With GGA-PBEsol, we obtain for L10 CuNi an elastic Debye temperature of 423.8 K. With rigid-ion Morse (force field), we obtain for SnGe2O6 (space group C2, no. 5) an elastic Debye temperature of 234.9 K.